[mBJ] MgZn₂SeTe₂ (P3m1): average electron effective mass = 0.21 m_e